Computed values

* Ti8AgPdZn2 [I4/mmm], +1% uniaxial strain along [001], other dimensions held: hybrid DFT (HSE06) calculated E_gap 0.00 eV
* orthorhombic Mg2MoO5 [Cmcm, No. 63], pressure: 10 GPa: DFT (r2SCAN) calculated E_gap 1.98 eV
* 4Hb-TaSe2 [P63/mmc], -2.4% uniaxial strain along [11-20], other dimensions held: MS0 calculated E_gap 0.00 eV; vs experimental value: unstrained TaSe2 (phase not stated): band gap 0 eV (a metal, no gap)
* rhombohedral Mg4Co2NiZn [R-3m, No. 166]: HSE03 calculated E_gap 0.00 eV